{"formula": "Ca₂PuIr₂", "sg": "Immm", "xc": "DFT-r2SCAN", "average volume of calcium atoms by Bader partitioning [Å3]": 14.2, "average volume of plutonium atoms by Bader partitioning [Å3]": 24.8, "average volume of iridium atoms by Bader partitioning [Å3]": 31.7}
{"formula": "SrPt2Cd4", "sg": "P42/mnm", "xc": "DFT-r2SCAN", "average volume of strontium atoms by Bader partitioning [Å3]": 19.5, "average volume of platinum atoms by Bader partitioning [Å3]": 27.6, "average volume of cadmium atoms by Bader partitioning [Å3]": 19.7}
{"formula": "ScRu2Sb", "sg": "Fm-3m", "xc": "DFT-r2SCAN", "average volume of scandium atoms by Bader partitioning [Å3]": 9.5, "average volume of ruthenium atoms by Bader partitioning [Å3]": 18.2, "average volume of antimony atoms by Bader partitioning [Å3]": 17.9}
{"formula": "Rb₂SrZn₂Se₄", "sg": "C2/m", "xc": "r2SCAN+rVV10", "average volume of rubidium atoms by Bader partitioning [Å3]": 29.0, "average volume of strontium atoms by Bader partitioning [Å3]": 18.7, "average volume of zinc atoms by Bader partitioning [Å3]": 14.8, "average volume of selenium atoms by Bader partitioning [Å3]": 38.1}
{"formula": "ScPtAlSi", "sg": "Cmc21", "xc": "DFT-r2SCAN", "average volume of scandium atoms by Bader partitioning [Å3]": 11.1, "average volume of platinum atoms by Bader partitioning [Å3]": 27.8, "average volume of aluminum atoms by Bader partitioning [Å3]": 7.6, "average volume of silicon atoms by Bader partitioning [Å3]": 18.6}
{"formula": "Sr2Au3Sn6", "sg": "P-62m", "xc": "DFT-r2SCAN", "average volume of strontium atoms by Bader partitioning [Å3]": 21.0, "average volume of gold atoms by Bader partitioning [Å3]": 29.9, "average volume of tin atoms by Bader partitioning [Å3]": 27.6}
{"formula": "La₈CoCu₂", "sg": "C2/m", "xc": "DFT-r2SCAN", "average volume of lanthanum atoms by Bader partitioning [Å3]": 29.5, "average volume of cobalt atoms by Bader partitioning [Å3]": 30.1, "average volume of copper atoms by Bader partitioning [Å3]": 28.6}
{"formula": "Pd₃Zn₄", "sg": "R-3m", "xc": "DFT-r2SCAN", "average volume of palladium atoms by Bader partitioning [Å3]": 17.7, "average volume of zinc atoms by Bader partitioning [Å3]": 13.2}
{"formula": "Sr₂CuGaO₃S", "sg": "P4/nmm", "xc": "DFT-r2SCAN", "average volume of strontium atoms by Bader partitioning [Å3]": 16.2, "average volume of copper atoms by Bader partitioning [Å3]": 12.4, "average volume of gallium atoms by Bader partitioning [Å3]": 7.8, "average volume of oxygen atoms by Bader partitioning [Å3]": 13.8, "average volume of sulfur atoms by Bader partitioning [Å3]": 23.1}
{"formula": "La₃Ag₇Si₄", "sg": "C2/m", "xc": "DFT-r2SCAN", "average volume of lanthanum atoms by Bader partitioning [Å3]": 21.7, "average volume of silver atoms by Bader partitioning [Å3]": 20.2, "average volume of silicon atoms by Bader partitioning [Å3]": 20.4}
{"formula": "Pb2(CO3)(S2O3)", "sg": "Pnma", "xc": "DFT-r2SCAN", "average volume of lead atoms by Bader partitioning [Å3]": 21.6, "average volume of carbon atoms by Bader partitioning [Å3]": 3.0, "average volume of sulfur atoms by Bader partitioning [Å3]": 16.7, "average volume of oxygen atoms by Bader partitioning [Å3]": 14.3}
{"formula": "CsLi₂CeCl₆", "sg": "R-3", "xc": "r2SCAN+U", "average volume of cesium atoms by Bader partitioning [Å3]": 38.5, "average volume of lithium atoms by Bader partitioning [Å3]": 3.8, "average volume of cerium atoms by Bader partitioning [Å3]": 19.9, "average volume of chlorine atoms by Bader partitioning [Å3]": 34.3}
{"formula": "LaMgAl₄", "sg": "P6/mmm", "xc": "DFT-r2SCAN", "average volume of lanthanum atoms by Bader partitioning [Å3]": 24.5, "average volume of magnesium atoms by Bader partitioning [Å3]": 6.6, "average volume of aluminum atoms by Bader partitioning [Å3]": 24.2}
{"formula": "CsRb3K2F6", "sg": "C2/m", "xc": "DFT-r2SCAN", "average volume of cesium atoms by Bader partitioning [Å3]": 34.3, "average volume of rubidium atoms by Bader partitioning [Å3]": 26.2, "average volume of potassium atoms by Bader partitioning [Å3]": 20.4, "average volume of fluorine atoms by Bader partitioning [Å3]": 18.4}
{"formula": "Mn₃Ir", "sg": "Cmcm", "xc": "DFT-r2SCAN", "average volume of manganese atoms by Bader partitioning [Å3]": 11.7, "average volume of iridium atoms by Bader partitioning [Å3]": 21.1}
{"formula": "ordered Cu₂Ga₀.₅Al₀.₅", "sg": "C2/m", "xc": "DFT-r2SCAN", "average volume of copper atoms by Bader partitioning [Å3]": 13.3, "average volume of gallium atoms by Bader partitioning [Å3]": 13.7, "average volume of aluminum atoms by Bader partitioning [Å3]": 7.2}